RPBE ΔSCF on r2SCAN+rVV10 geometries gives a surface Ta atom (bonded to H and 5 N, and to Si of the adsorbate; 0.6 Å below the adsorbate-free surface's top heavy atom; one of 2 alike) beside reacted Si2H6 (split into 2 × SiH3 (on Ta)) on clean, distorted cubic TaN(100) surface (coverage 0.65 per nm²) (remark: its lab check passed, but had no case like this; the thin slab distorts; the surface is metastable, as it has a lower form; the slab is probably too thin, so it may be 0.4 eV off; its calibration, in a metal, may not carry over; other products may be lower) a Ta 4f7/2 core-level binding energy relative to EF (calibrated against one experimental peak) of 23.65 eV.

PBEsol ΔSCF on r2SCAN+rVV10 geometries predicts that a surface Ta atom (bonded to H and 10 Ta, and to O of the adsorbate; level with the adsorbate-free surface's top heavy atom) beside reacted MeOH (split into CH3O (on Ta) and H (on Ta)) on adsorbate-free Ta(110) (coverage 0.81 per nm²) (remark: other products may be lower) has a Ta 4f7/2 core-level binding energy relative to EF (calibrated against one experimental peak) of 22.19 eV and a Ta 4f7/2 relative binding energy (substrate line set to zero) of 0.63 eV.

HSE06 ΔSCF on r2SCAN+rVV10 geometries gives a Ta atom (in C10H31N5Ta; bonded to 5 N, and to O of the surface) of reacted Ta(NMe2)5 (turned into C10H31N5Ta (with H from the slab, on O)) on SiO₂ (amorphous, 4.1 surface OH per nm²) (coverage 0.69 per nm²) (remark: its lab check passed, but had no case like this; one small patch, and a learned potential made the glass; the surface is metastable, as it has a lower form; its calibration, in a metal, may not carry over; other products may be lower; less sure for a transition metal in a compound) a binding energy Eb of the tantalum 4f7/2 level with respect to the vacuum level of the surface without adsorbates (calibrated to one measured line) of 29.96 eV.